Simulation summary

At the PBEsol level, LaScGa2O6 (space group P4/mmm) shows a volume of 11 Å³/atom.
According to PET-OMat-S (machine-learned potential), orthorhombic CoMnNi2 (space group Pmmm) (-0.8% uniaxial strain along [100]) has a volume of 11 Å³/atom.
According to B3LYP, tetragonal BaO6SrTiZr (space group P42/m) (remark: doubtful: it includes the strain energy of another functional's geometry) has an energy relative to the I-4 order of -1.960 meV/atom.
At the WC level, orthorhombic HfMg2O6Ti (space group Pmm2) shows a theoretical band gap of 2.7 eV.
According to PBEsol, tetragonal CrFeN2 (space group P-4m2) has a magnetic moment of 0.1 μB/atom.
According to PBE, cubic strontium hydride fluoride (space group F-43m) has a theoretical band gap of 4.6 eV.
At the vdW-DF-C09 level, Cs2SiCl2F4 (space group I4/mmm) (+1% biaxial strain in the (110) plane) shows a theoretical band gap of 5.4 eV.
According to PBEsol, η-Hf3N2 (-2% biaxial strain in the (0001) plane) has a volume of 13 Å³/atom.
At the PBE level, tetragonal As2Sb2Zn4Zr (space group P4/mmm) shows a density of states within about 0.2 eV of the Fermi level of 0.303 states/eV per atom.
At the RPBE level, La4PbSb2 (space group I-42d) shows a theoretical band gap of 0.0 eV.
According to PBEsol, hexagonal B4NbSc (space group P6/mmm) has a formation energy of -1.0 eV/atom.
At the MACE-MPA-0 (machine-learned potential) level, tetragonal AlCrHfN3 (space group I4mm) shows an elastic constant C44 of 106.5 GPa, a Poisson's ratio (Hill average) of 0.295, a longitudinal speed of sound in a polycrystal of 6.805 km/s, a transverse speed of sound in a polycrystal of 3.671 km/s and an elastic Debye temperature of 567.9 K.